Computed values

r2SCAN shifted to the HSE06 gap predicts that LaGaPoO6 (space group No. 163) has a refractive index perpendicular to the c axis at 589 nm of 2.09 and a RI at 589 nm (along c) of 2.02.

r2SCAN+rVV10 shifted to the HSE06 gap predicts that TlSrTeI (space group No. 160) has a refractive index perpendicular to the c axis at 589 nm of 2.56 and a RI at 589 nm (along c) of 2.57.

r2SCAN+U shifted to the HSE06 gap gives Li3NiFe3O8 (space group R-3m) a refractive index perpendicular to the c axis at 589 nm of 2.47 and a RI at 589 nm (along c) of 2.17.

r2SCAN shifted to the HSE06 gap gives Li3Ag(NO3)4 (space group No. 155) a refractive index perpendicular to the c axis at 589 nm of 1.87 and a RI at 589 nm (along c) of 1.48.

r2SCAN+rVV10 shifted to the HSE06 gap predicts that CdIn2Se3S (space group No. 1) has a refractive index for 589 nm light polarised at an angle of 56° to the b-axis of 2.80, a principal index of refraction at λ = 589 nm with vibration direction 30° from c of 2.88 and a refractive index for 589 nm light polarised at an angle of 35° to the b-axis of 2.89.

r2SCAN+U shifted to the HSE06 gap predicts that Ni2InSbO6 (space group No. 146) has a refractive index perpendicular to the c axis at 589 nm of 2.10 and a RI at 589 nm (along c) of 2.07.

r2SCAN+rVV10 shifted to the HSE06 gap predicts that C7H11MnN5O7 (space group No. 2) has a n (λ = 589 nm, E at 40° to a) of 1.50, a principal index of refraction at λ = 589 nm with vibration direction 45° from c of 1.71 and a principal refractive index at 589 nm approximately along b* of 1.80.

r2SCAN shifted to the HSE06 gap gives AgBiSF2 (space group No. 63) a refractive index along the a axis at 589 nm of 2.37, a refractive index at 589 nm for light polarized along b of 2.42 and a RI at 589 nm (along c) of 2.18.